Computed values

| Compound | Space group | Case | Method | Remark | Result |
|---|---|---|---|---|---|
| amorphous In-Ga-Zn oxide (In:Ga:Zn = 5:1:3) | - | O vacancy holding one H (charge 0; as H on metal; the missing O was bonded to 2 In and 2 Zn; nearest metals Zn at 2.0 Å, In at 2.1 Å, In at 2.1 Å, Zn at 3.2 Å and Zn at 3.5 Å) | LAK on r2SCAN geometries | not checked against measurements; a learned potential made the glass; it may ionize in a larger cell; this form is never the stable one in HSE06 | standard deviation of the whole ESR pattern from In, Ga and H hyperfine splittings 359.1 mT; standard deviation of the whole ESR pattern from In, Ga and H hyperfine splittings (without the nucleus that adds most) 109.0 mT; participation ratio of the spin (as a share of a cell of about 170 atoms) 0.049 |
| amorphous In-Ga-Zn oxide (In:Ga:Zn = 1:4:1) | - | In atom (bonded to 6 O; 3.61 Å from the defect) at an O vacancy (charge +2; the missing O was bonded to 3 Ga; nearest metals Ga at 1.6 Å, Ga at 2.3 Å, Ga at 3.0 Å, Ga at 3.2 Å and Ga at 3.3 Å) | LAK on r2SCAN geometries | such values missed their lab check, which had only other elements; a learned potential made the glass; includes a lasting rearrangement of the glass; the sign means little, as η is near 1 | quadrupole coupling C_Q of ¹¹⁵In 113 MHz |
| N vacancy near the interface of Si3N4 deposited on the polar faces of GaN | - | 2.2 Å into the amorphous Si3N4 from interface 2, the N face, (000-1), of GaN against Si3N4, at a site bonded to 3 Si | HSE06 | one site in one model; one charge is only metastable; the glass itself may hold the carrier; this method missed its lab check | vertical level above valence band of GaN (charge -1 to 0) 2.93 eV; relaxation energy after the vertical transition (charge -1 to 0) 0.97 eV; mass-weighted displacement ΔQ between the charge states (0/-1) 1.9 amu^½ Å |
| cubic ordered In0.25Al0.75As | P-43m, No. 215 | Cu(i) defect, an ordered alloy, with the pure elements as reservoirs | HSE06 | a lower state may be missing; not checked against measurements | formation energy with Fermi level in mid gap 1.11 eV; most stable charge with Fermi level in mid gap 1 e; formation energy with Fermi level at valence band top (charge +1) 0.03 eV; formation energy with Fermi level at valence band top (charge 0) 2.10 eV; formation energy with Fermi level at valence band top (charge -1) 4.21 eV |
| α-cristobalite SiO2(101) with 4.9 Q3 silanols (single Si-OH) per nm² | - | reaction O-H* + SbI3 → O-SbI2* + HI (first ligand exchange), 1.63 nm² cell | transition-state theory on ωB97M-V//r2SCAN+rVV10 | r2SCAN+rVV10 missed its lab check on barriers; a higher saddle may lie on the way; the products lie above the transition state | log10 of the rate of crossing the barrier in s⁻¹ (from the gas at 1 Torr, per free site, 100 °C) -3.9; log10 of the rate of crossing the barrier in s⁻¹ (from the gas at 1 Torr, per free site, 200 °C) -3.3; log10 of the rate of crossing the barrier in s⁻¹ (from the gas at 1 Torr, per free site, 300 °C) -2.8; log10 of the rate of crossing the barrier in s⁻¹ (from the gas at 1 Torr, per free site, 400 °C) -2.5; log10 of the rate constant of crossing the barrier in s⁻¹ (from the adsorbed state, 100 °C) -1.3; log10 of the rate constant of crossing the barrier in s⁻¹ (from the adsorbed state, 200 °C) 1.5 |
| second transition state in the aqueous cleavage of the Ge-O bond of Ge(OH)3-OSiH3 (a cluster model of SiGe's oxide) by HF2⁻ | - | 1 further explicit water, etchant at 1 mol/L, associative path; at this point: Ge-O breaks and H transfer | B3LYP-D4/C-PCM | - | Ge-O distance (bond to the leaving group) 2.081 Å; magnitude of the imaginary frequency 147 cm-1 |
| hydroxylated anatase TiO2(001), with 4.7 terminal OH per nm² | - | reaction O-H* + TiBr4 → O-TiBr3* + HBr (first ligand exchange), 1.28 nm² cell | HSE06-D3(BJ)//r2SCAN+rVV10 | r2SCAN+rVV10 missed its lab check on barriers; a lower path may exist | transition-state energy (relative to the separated reactants) -0.18 eV; reverse barrier (largest rise from a minimum to a saddle) 0.25 eV |
| β-Si3N4(0001) functionalized with 6.0 NH2 and 6.0 NH per square nanometer | - | reaction N-H* + Ta(NtBu)(NMe2)3 → N-Ta(NtBu)(NMe2)2* + HNMe2 (first ligand exchange), 1.50 nm² cell | r2SCAN+rVV10 | - | highest occupied level of the slab (after the step, with any gaseous product gone, relative to vacuum) -4.28 eV; lowest unoccupied level of the slab (after the step, with any gaseous product gone, relative to vacuum) -0.81 eV; change in the cell's outward dipole (after the step, with any gaseous product gone, from the surface before the step) -0.04 e Å |
| 4H-SiC | P63mc | Mg on Si's site next to Si on C's site, on the quasi-cubic site of C and the quasi-cubic site of Si, net spin 1 μB at charge -1 and 0 μB at charge -2 | DD-r2SCAN | the pair isn't bound at some charges; such barriers missed their lab check, and real ones can be far lower | classical capture barrier from the configuration-coordinate curves (electron capture at charge -1) 0.28 eV; Marcus capture barrier (electron capture at charge -1) 0.27 eV |
| amorphous 1:3:6 indium-gallium-zinc oxide | - | O atom (bonded to 1 Ga and 3 Zn at 1.96 to 2.06 Å), defect-free, quenched sample 6 | r²SCAN | such values missed their lab check; a learned potential made the glass | quadrupole coupling C_Q of ¹⁷O 3.28 MHz; field-gradient asymmetry η 0.54 |
| interstitial hydrogen close to the interface of m-ZrO2(001) with amorphous SiO2 | - | 6.8 Å into the amorphous SiO2 from interface 2, bonded to 1 O at charge +1, bonded to 1 Si at charge -1 | HSE06 | one site in one model; a metastable level; this method missed its lab check | transition level above valence band of monoclinic ZrO2 (0/-1) 3.69 eV; transition level below conduction band of monoclinic ZrO2 (0/-1) 1.51 eV; transition level above valence band of amorphous SiO2 (0/-1) 4.30 eV; transition level below conduction band of amorphous SiO2 (0/-1) 3.17 eV |
| Hf0.5Zr0.5O2 (polar orthorhombic Pca2₁) doped with Mg on 6.25% of the cation sublattice and charge-balanced by vacancies on 3.12% of O sites | - | clamped to the polar phase's (111) plane at -2% biaxial strain, in its own lowest orientation, one quasi-random Hf15Zr15Mg2O62 cell | HSE06 on r2SCAN+rVV10 geometries | not checked against measurements | highest filled level relative to the polar Pca21 film's (aligned at the anions) 0.00 eV; lowest empty level relative to the polar Pca21 film's (aligned at the anions) 0.00 eV |